Calculated properties

tetragonal V$_2$AlScO$_8$ in I-4m2
functional: PET-OMAD-S (machine-learned potential)
remark: doubtful: the cell and its end members may not have kept one structure
mixing enthalpy with respect to I41/amd ScVO$_4$ and I41/amd AlVO$_4$: 42.66 meV/atom